DFT results

Within rev-vdW-DF2, SiH2SiH2 on (110)-oriented tetragonal MoSi2 with a mixed Mo/Si terminating layer is found to have a shortest bond between an Si atom of the adsorbate and an Si atom of the surface of 2.36 Å, a shortest Si–Mo bond length between adsorbate and surface of 2.56 Å, a shortest H–Mo bond length between adsorbate and surface of 1.85 Å, a longest intra-adsorbate Si-H bond length of 1.71 Å and an intramolecular Si–Si bond length of the adsorbed species of 2.36 Å.
Within vdW-DF2, SiCl2 on bare NiSi(010), Miller indices referred to the Pnma cell with b as the short axis (molecular adsorption, coverage 0.89 nm⁻²) (remark: the thin slab distorts; the surface is metastable, as it has a lower form; at best metastable, as a reacted form is lower in r2SCAN+rVV10) is found to have a minimum Si–Si bond length, adsorbate to surface of 2.38 Å.
SiH4 adsorbed on Si-terminated TaSi2(10-12) was studied in rev-vdW-DF2 (remark: some starts fell apart, so it may be short-lived), where its shortest bond between an Si atom of the adsorbate and an Si atom of the surface equals 2.69 Å, its shortest Si–Ta bond length between adsorbate and surface equals 2.71 Å, its shortest H–Ta bond length between adsorbate and surface equals 1.89 Å and its longest intra-adsorbate Si-H bond length equals 1.72 Å.
Within rev-vdW-DF2, a cyclo[CH(SiI)CHCHCHCH] ring adsorbed on the Si-terminated TiSi2(111) surface (C54 structure) (remark: some starts fell apart, so it may be short-lived) is found to have a shortest bond between an Si atom of the adsorbate and an Si atom of the surface of 2.49 Å, a shortest Si–Ti bond length between adsorbate and surface of 2.50 Å, an I–Si bond length in the adsorbate of 2.58 Å, a Si–C bond length in the adsorbate of 1.99 Å and a maximum C–C bond distance in the adsorbate of 1.48 Å.
cyclo[CH(SiCl)CHCHCHCH]* on Si-terminated NiSi2(111) was studied in rev-vdW-DF2, where its shortest bond between an Si atom of the adsorbate and an Si atom of the surface equals 2.40 Å, its shortest Si–Ni bond length between adsorbate and surface equals 2.42 Å, its shortest C–Si bond length between adsorbate and surface equals 1.96 Å, its Cl–Si bond length in the adsorbate equals 2.12 Å, its Si–C bond length in the adsorbate equals 1.93 Å and its maximum C–C bond distance in the adsorbate equals 1.59 Å.
SiClI2 adsorbate on the silicon-terminated (112) face of tetragonal-phase WSi2 was studied in rev-vdW-DF2, where its shortest bond between an Si atom of the adsorbate and an Si atom of the surface equals 2.34 Å, its Cl–Si bond length in the adsorbate equals 2.07 Å and its Si–I bond length in the adsorbate equals 2.48 Å.